Calculated properties

* SiSe₂ (P4̄m2): LDA (remark: doubtful: differences from other cells or methods may come from unequal k-meshes, smearings or other settings) electron band mass 0.20 m0
* Bi₂NiO₆(001) surface (P4₂/mnm), t_film = 9.8 Å: PBEsol density of states within about 0.2 eV of the Fermi energy 0.458 states/eV per atom, spin polarization near the Fermi level -38.22 %, highest spin moment of any atom 0.131 μB
* Zn₄Cd₂SeTe₅ (P1), neutral Va_Te center (site 5 of 5), 24-atom cell, chemical potentials of the pure elements: PBEsol formation energy E_f 2.54 eV
* Au6Ag5In (Immm), (001) surface, 6.1 Å film: r2SCAN calculated band-gap energy 0.00 eV
* In₄PtMg(100) surface (I4/mcm), t_film = 10.3 Å: r2SCAN (remark: doubtful: it includes the strain energy of another functional's geometry) specific surface energy 0.68 J m⁻²
* ZnSn₂O₃ (Pmn2₁), neutral Va_O center (next to 1 Sn and 2 Zn), 24-atom cell, chemical potentials of the pure elements: rVV10 formation energy E_f 3.80 eV
* ZnSrO₂(010) surface (Pnma), t_film = 8.3 Å: r2SCAN specific surface energy 1.51 J m⁻²
* Ti3As (I-4): HSE06 density of states within about 0.4 eV of the Fermi energy 0.477 states/eV per atom
* GaPt₂Fe (I4/mmm), neutral Ga_Fe center, 32-atom cell, chemical potentials of the pure elements: PBEsol formation energy E_f -0.57 eV
* MnS₅F (P1), nanosheet, 2 monolayers: HSE06 (remark: doubtful) work function Φ 5.83 eV
* SrO₂(100) surface (Immm), t_film = 14.7 Å: HISS ionisation energy 4.84 eV
* AgNiLaSi₂ (P4/nmm), neutral Va_Ni center, 30-atom cell, chemical potentials of the pure elements: PET-OMat-S (machine-learned potential) formation energy E_f 2.18 eV
* CdPb₄Te₅ (C2/m): PBEsol (remark: doubtful: it relaxed to a cell whose proportions differ from the given one's by over 8%) Debye temperature ΘD from the average sound velocity 162.9 K
* SnCdCu₂Te₄ (I4̄2m), N_Te center, on 1 of 16 sublattice sites: r²SCAN+D3(BJ) calculated E_gap (HOMO-LUMO) 0.000 eV
* NpAl3 (Pm-3m), neutral Np vacancy, 32-atom cell: PBEsol (remark: doubtful: the moment doesn't fit the electron count, so bands are partly filled on this k-mesh) net spin magnetisation per cell 4.59 μB, highest spin moment of any atom 3.496 μB
* Al₂GaP₂As (Cm), neutral Cuᵢ center, 36-atom cell, chemical potentials of the pure elements: TM (remark: doubtful: it includes the strain energy of another functional's geometry) formation energy E_f 1.79 eV
* Al₂NiSc(001) surface (Cmcm), t_film = 10.0 Å: HSE06 (remark: doubtful: it includes the strain energy of another functional's geometry) specific surface energy 2.11 J m⁻²
* GaZn₂Sc₃(112̄0) surface (P3̄m1), t_film = 7.0 Å: LDA (remark: doubtful: it includes the strain energy of another functional's geometry) specific surface energy 1.51 J m⁻²
* Pt₃Sc₂Ca (P4/mmm), Ag_Pt center (14-fold site), on 1 of 12 sublattice sites: r2SCAN (remark: doubtful) ΔE_sub 1.82 eV
* NbW2C3 (P-6m2): r²SCAN+D3(BJ) density of states within about 0.4 eV of the Fermi energy 0.361 states/eV per atom
* MgK₂H₄(001) surface (I4/mmm), t_film = 13.4 Å: PBEsol+D3(BJ) E_vac − E_CBM 0.69 eV
* CuAgZr (P6̄m2), Nb_Zr center, on 1 of 12 sublattice sites: r²SCAN+SOC (remark: doubtful: it includes the strain energy of another functional's geometry) ΔE_sub 0.59 eV
* W₅Ti₂ (R3̄m): HSE06 K0 257 GPa
* Zn₂CdSeTe₂ (I4̄m2), neutral Va_Se center, simulation box of 30 atoms: r²SCAN0 calculated maximum gap around the Fermi energy 3.132 eV, calculated E_gap (HOMO-LUMO) 3.132 eV
* MnTiSr₂Se₆ (P3̄m1): PBEsol enthalpy of formation -1.20 eV per atom
* rock-salt SnSe (Fm-3m), Y substituting for Sn, 1 in 16: r2SCAN cell parameter a 6.025 Å, average of the 6 shortest interatomic distances from the doping site 2.910 Å, relative change in volume per atom 0.135 %
* Mo₂W₂Ta₃ (P1̄): r2SCAN density of states within about 0.2 eV of the Fermi energy 0.587 states/eV per atom
* L12-ordered CuAu₃, Hf_Au center, 16.7% Hf doping: LDA density of states within about 0.4 eV of the Fermi energy 0.552 states/eV per atom
* Zn₅HgS₄Se₂ (P1), neutral Va_S center (site 4 of 4), 24-atom cell, chemical potentials of the pure elements: PBEsol formation energy E_f 2.01 eV
* atokite (SnPd₃), Mo_Sn center, on 1 of 8 sublattice sites: r²SCAN-L ΔE_sub 2.28 eV
* Mn₄Sc₄Si₃Ge (Pm): HSE06 enthalpy of formation -0.62 eV per atom
* SnNaBr₃, nanosheet: LDA E_vac − E_CBM 4.36 eV